Relaxed structures from a DFT study of O on F's site next to O on F's site in CaF2 (Fm-3m)

They can include metastable forms and reference structures, such as a clean host or a free molecule. Learned potentials proposed many of the starting structures, and made any amorphous part.

A periodic cell (Ca40F78O2, charge +1, net moment 1 μB), relaxed in r2SCAN:
120
Lattice="-5.4383 8.1575 8.1575 -8.1575 8.1575 -5.4383 -8.1575 -5.4383 8.1575" pbc="T T T"
F -6.794 6.796 -4.074
Ca -8.154 5.441 -2.711
F -6.795 4.079 -1.361
F -4.063 4.069 -1.362
F -9.534 6.809 -1.356
F -6.802 6.8 -1.358
F -9.487 9.536 -1.373
Ca -8.159 2.736 -0.013
Ca -2.745 2.712 0.019
Ca -5.443 5.438 -0.007
Ca -10.877 5.457 0.007
Ca -8.158 8.165 -0.005
Ca -10.817 10.945 -0.008
F -6.82 1.366 1.351
F -4.088 1.352 1.368
F -1.351 1.369 1.352
F -12.241 4.09 1.356
F -9.529 4.088 1.36
F -6.803 4.082 1.355
F -4.083 4.083 1.355
F -12.277 6.842 1.397
F -9.539 6.808 1.366
F -6.812 6.796 1.353
F -9.498 9.525 1.352
F -12.147 9.61 1.397
F -12.225 12.271 1.36
Ca -2.695 0.009 2.701
Ca -8.226 0.069 2.688
Ca -10.877 2.72 2.719
Ca -5.437 2.746 2.7
Ca -8.164 5.428 2.718
Ca -10.861 8.164 2.747
Ca -13.582 10.902 2.745
Ca -13.598 16.29 2.74
Ca -13.529 5.371 2.751
F -14.959 6.797 3.822
F -3.992 1.453 4.046
F -4.112 -1.315 4.069
F -6.759 1.317 4.059
F -12.225 1.352 4.079
F -9.513 1.35 4.083
F -6.796 4.049 4.079
F -14.935 4.074 4.087
F -12.222 4.06 4.085
F -9.513 4.062 4.089
F -4.074 4.114 4.076
F -12.244 6.773 4.129
F -9.541 6.771 4.084
F -6.81 6.764 4.079
F -14.975 9.513 4.091
F -12.25 9.508 4.083
F -9.537 9.511 4.087
F -14.947 12.237 4.089
F -12.223 12.24 4.086
F -14.953 14.953 4.084
O -6.797 -1.36 4.775
Ca -10.878 -0.017 5.432
Ca -5.223 0.219 5.443
Ca -8.144 2.711 5.438
Ca -16.309 5.439 5.407
Ca -5.439 5.439 5.439
Ca -8.218 8.091 5.447
Ca -13.588 8.165 5.43
Ca -10.878 10.871 5.444
Ca -13.595 2.704 5.452
Ca -10.876 5.417 5.467
Ca -16.303 10.88 5.451
O -6.8 -1.358 6.112
F -14.95 6.801 6.705
F -6.838 -4.035 6.818
F -9.486 -1.403 6.808
F -12.229 1.345 6.792
F -9.517 1.349 6.784
F -6.757 1.321 6.821
F -6.79 4.048 6.799
F -14.945 4.089 6.8
F -12.24 4.074 6.799
F -9.507 4.057 6.805
F -17.654 6.825 6.779
F -9.539 6.773 6.817
F -6.804 6.764 6.801
F -6.886 9.426 6.832
F -17.685 9.54 6.791
F -14.953 9.523 6.797
F -12.247 9.509 6.796
F -9.549 9.5 6.812
F -17.676 12.249 6.813
F -14.964 12.252 6.804
F -12.243 6.796 6.892
Ca -10.89 2.718 8.145
Ca -16.317 8.18 8.129
Ca -8.227 0.067 8.178
Ca -13.605 5.432 8.166
Ca -8.145 5.423 8.155
Ca -10.884 8.158 8.189
Ca -19.049 10.886 8.158
F -9.523 -1.338 9.518
F -12.246 1.36 9.508
F -9.533 1.377 9.515
F -14.942 4.09 9.514
F -12.218 4.084 9.505
F -9.502 4.063 9.52
F -17.652 6.826 9.513
F -14.949 6.825 9.468
F -9.512 6.778 9.516
F -20.397 9.548 9.518
F -17.68 9.536 9.507
F -14.97 9.538 9.511
F -12.234 6.801 9.775
Ca -16.331 5.434 10.85
Ca -10.89 0.017 10.879
Ca -13.611 2.695 10.851
Ca -10.808 5.372 10.856
Ca -19.028 8.169 10.878
F -12.246 1.392 12.235
F -15.046 3.987 12.2
F -12.278 4.12 12.214
F -17.654 6.79 12.231
F -14.914 6.756 12.2
Ca -13.813 5.221 13.593
